{"formula": "heavily Mg-doped GaAlAs₂ (P-4m2) with 3.12% substitution on the Al sublattice (3.4×10²⁰ cm⁻³)", "case": "non-SOC calculation, ordered alloy host at its undoped r2SCAN lattice constants, periodic neutral impurity array", "xc": "TASK on r2SCAN geometries", "remark": "not checked against measurements", "energy of the Γ valley above the CBM (undoped) [eV]": 0.161, "doping-induced shift of the Γ valley relative to the conduction band edge [eV]": -0.006, "height of the conduction valley at 0.94 of the Γ-to-M distance above the conduction band minimum in the pristine host [eV]": 0.354, "change on doping in the energy of the conduction valley at 0.94 of the way from Γ to M relative to the band edge [eV]": 0.001}
{"formula": "crystalline germanium (Fd-3m) with 3.4×10²⁰ cm⁻³ of lead impurities occupying 0.781% of the lattice sites", "case": "periodic neutral impurities, r2SCAN lattice of the undoped host, spin-orbit coupling neglected, conduction band minimum taken at the L point", "xc": "TASK on r2SCAN geometries", "remark": "not checked against measurements", "energy of the Γ valley above the CBM (undoped) [eV]": -0.077, "doping-induced shift of the Γ valley relative to the conduction band edge [eV]": 0.004, "energy above the CBM of the electron valley 0.81 of the way from the zone center to X, without doping [eV]": 0.439, "energy shift upon doping of the conduction valley at 0.81 of the Γ–X distance, measured from the band edge [eV]": -0.001}